Calculated properties

According to r2SCAN + Boltzmann transport with a constant mean free path, CaCuSn (space group Imm2) (r2SCAN-optimized geometry with lattice parameters a < c < b) (remark: not checked against measurements) has a three-axis average of the transverse orbital MR at a field-mean free path product of 100 T nm of 2.9 %, a three-axis average of the transverse orbital MR at a field-mean free path product of 1000 T nm of 89 %, an orbital Δρ$_∥$/ρ$_0$ averaged over three axes at Bℓ = 100 T·nm of 1.3 % and an orbital Δρ$_∥$/ρ$_0$ averaged over three axes at Bℓ = 1000 T·nm of 26 %. At the PBEsol + Boltzmann transport with a constant mean free path level, TaS$_3$ (space group C2/m) (r2SCAN-relaxed structure, b < c < a) (remark: not checked against measurements; without dispersion, so weakly bound layers or chains may lie too far apart) shows a three-axis average of the transverse orbital MR at a field-mean free path product of 100 T nm of 2.3 %, a three-axis average of the transverse orbital MR at a field-mean free path product of 1000 T nm of 110 %, an orbital Δρ$_∥$/ρ$_0$ averaged over three axes at Bℓ = 100 T·nm of 2.3 % and an orbital Δρ$_∥$/ρ$_0$ averaged over three axes at Bℓ = 1000 T·nm of 66 %.